{"formula": "the gas-phase dissociation SiMe2(NHtBu) → SiMe(NHtBu) + CH3", "xc": "ωB97M-V//ωB97X-D3(BJ)", "remark": "not checked against measurements", "bond dissociation energy at 0 K [eV]": 1.92}
{"formula": "SiBr2* → SiBr* + Br* on the Si-terminated tetragonal MoSi2(112) surface", "xc": "harmonic transition-state theory on RPBE//rev-vdW-DF2", "remark": "the surface itself rearranges", "log10 of the reverse rate constant in s⁻¹ at 300 °C, per site at unit coverages": 6.7}
{"formula": "Pca2₁ HfO2 with 3.12% Ca on cation sites, compensated by vacancies on 1.56% of O sites", "case": "stress-free, one quasi-random Hf31CaO63 cell, uniform polarization reversal with the polar and spacer layers swapping roles", "xc": "DFT-PBEsol", "remark": "not checked against measurements", "energy of the switched state relative to the initial state, with the dopant sites unchanged [meV per formula unit]": 18.1, "spontaneous polarisation along c, taken as half the switched charge [μC/cm2]": 50.4}
{"formula": "MgCl2 (10-14)", "case": "reaction Mg(CH3)* + Cl* → Mg vacancy + MgCl(CH3)(g) at a top Mg atom (originally bonded to 5 Cl), 1.56 nm² cell", "xc": "ωB97M-V//r2SCAN+rVV10", "remark": "not checked against measurements", "E_des(etch product) [eV]": 2.77}
{"formula": "3-atom Ni cluster on a θ-TaN(0001) slab whose next N plane is replaced entirely by NH", "case": "unreacted with the surface", "xc": "r2SCAN+rVV10", "remark": "this method missed its lab check; a much lower form may have been missed; rests on an intact structure that is metastable against reacting with the surface; the program warned about an electronic state; the slab's magnetism may be an artefact; an idealized termination", "energy of the heaped or upright form less the flat-lying form [eV]": -0.88}
{"formula": "second transition state in the aqueous cleavage of the Si-N bond of Si(NHSiH3)2F-NHSiH3 (a cluster model of silicon nitride) by H2O2 (keeping its O-O bond)", "case": "3 further explicit waters, etchant at 1 mol/L, associative path; at this point: H transfer", "xc": "ωB97M-V/SMD//B3LYP-D4", "WBI(Si–N_leaving)": 0.75, "q_IAO(central Si) [e]": 1.77, "leaving-nitrogen IAO charge [e]": -1.18}
{"formula": "Hf0.75Zr0.25O2 in the polar orthorhombic phase (space group Pca2_1, No. 29) with uncompensated V_O on 4.69% of O sites", "case": "stress-free, one quasi-random Hf24Zr8O61 cell", "xc": "DFT (LDA)", "remark": "not checked against measurements", "Hill bulk modulus, B_H [GPa]": 222, "G_H [GPa]": 110}
{"formula": "gas-phase NH2⁺ formation via e⁻ + ScBr2(NH2) → ScBr2 + NH2⁺ + 2e⁻", "xc": "ωB97M-V//ωB97X-D3(BJ)", "remark": "not checked against measurements; unsure, as CCSD(T) disagrees", "thermochemical reaction threshold ΔE(0 K) [eV]": 15.37}
{"formula": "interstitial H in amorphous In-Ga-O with an In/Ga atomic ratio of 2/1", "case": "mean over samples", "xc": "HSE06 + transition-state theory with r2SCAN prefactors", "remark": "a learned potential made the glass; the activation energy is too high, to judge by measurements", "log10 of the effective defect diffusivity in cm²/s at 100 °C, Fermi level at the conduction band minimum, including trapping at charge -1": -18.9, "log10 of the effective defect diffusivity in cm²/s at 200 °C, Fermi level at the conduction band minimum, including trapping at charge -1": -15.2, "log10 of the effective defect diffusivity in cm²/s at 300 °C, Fermi level at the conduction band minimum, including trapping at charge -1": -12.8, "log10 of the effective defect diffusivity in cm²/s at 400 °C, Fermi level at the conduction band minimum, including trapping at charge -1": -11.1}
{"formula": "bare AlN(10-10)", "case": "surface Al atom (bonded to 3 N, and to C of the adsorbate; 0.1 Å below the adsorbate-free surface's top heavy atom) beside intact adsorbed MgCp2, coverage 1.08 per nm²", "xc": "r2SCAN ΔSCF on r2SCAN+rVV10 geometries", "remark": "its lab check passed, but had no case like this; partly dissociated, with a bond stretched by over 18%; its calibration, in a metal, may not carry over", "Al 2p3/2 core ionization energy (relative to the vacuum level of the surface with no adsorbate, calibrated using one experimental peak) [eV]": 78.35}
{"formula": "gaseous SiF4(PMe3)⁻", "case": "doublet, in loosely held pieces, anion of: tetrafluoro(trimethylphosphine)silicon", "xc": "ωB97X-D3(BJ)", "remark": "the ion is at best metastable", "Hirshfeld atomic charge of Si [e]": 0.23, "Hirshfeld q_min(F) [e]": -0.31, "maximum Hirshfeld partial charge among the F atoms [e]": -0.26, "Hirshfeld atomic spin population of silicon": 0.71, "minimum Hirshfeld spin population on any F atom": 0.03, "maximum Hirshfeld atomic spin population for F": 0.11}
{"formula": "the reaction Mo(NH3)Cl* → MoCl* + NH3* on Mo/N-terminated β-Mo2N(001)", "xc": "harmonic transition-state theory on r2SCAN+rVV10//rev-vdW-DF2", "remark": "the same calculation in rev-vdW-DF2 missed its lab check on barriers; the program warned about an electronic state", "log10 of the reverse rate constant in s⁻¹ at 300 °C, per site at unit coverages": 5.0}
{"formula": "Cl-covered Ge(001)-2×1", "case": "reaction SiH4(g) + Cl* → SiH3* + HCl(g) (exchange with a surface group; the two bonds swap partners) at a surface Ge atom, 2.56 nm² cell", "xc": "RPBE//r2SCAN+rVV10", "remark": "not checked against measurements", "adsorption energy of the reactant before it reacts (negative values mean binding) [eV]": 0.33, "E_rxn (separated products vs. separated reactants) [eV]": 0.27, "reaction energy to the adsorbed product state, referenced to the separated reactants, before desorption [eV]": 0.89, "product desorption energy [eV]": -0.62}
{"formula": "gas-phase reaction SiCl3(CH2CH2CH3) + SiH3OSiOSiH3 → SiCl(OSiH3)2(SiCl2(CH2CH2CH3))", "case": "second reactant: a molecular model of a twofold Si, which is a silylene; surface modeled: silica", "xc": "transition-state theory with Eckart tunneling on ωB97M-V//ωB97X-D3(BJ)", "remark": "not checked against measurements", "decadic logarithm of the fraction of reactive collisions in the infinite-pressure limit at 100 °C": -14.2, "decadic logarithm of the fraction of reactive collisions in the infinite-pressure limit at 200 °C": -12.6, "decadic logarithm of the fraction of reactive collisions in the infinite-pressure limit at 300 °C": -11.5, "decadic logarithm of the fraction of reactive collisions in the infinite-pressure limit at 400 °C": -10.8}
{"formula": "gas-phase reaction GeMe3(nBu) → GeMe3 + nBu", "xc": "a collision-limit estimate on CCSD(T)//PBE0-D3(BJ)", "remark": "not checked against measurements", "log10 of the upper-bound first-order rate constant (s⁻¹) in the high-pressure limit at 200 °C": -16.4, "log10 of the upper-bound first-order rate constant (s⁻¹) in the high-pressure limit at 300 °C": -10.0, "log10 of the upper-bound first-order rate constant (s⁻¹) in the high-pressure limit at 400 °C": -5.5}
{"formula": "SiHOC(CF3)(CHC(CF3)(O))* on Cu(111)", "xc": "rev-vdW-DF2", "d_min(O–Cu), adsorbate O to surface Cu [Å]": 2.11, "d_min(C–Cu), adsorbate C to surface Cu [Å]": 2.08, "d_min(Si–Cu), adsorbate Si to surface Cu [Å]": 2.27, "longest O–C bond in the adsorbed species [Å]": 1.42, "longest C-C bond length in the adsorbate [Å]": 1.53, "adsorbate O–Si bond length [Å]": 1.66}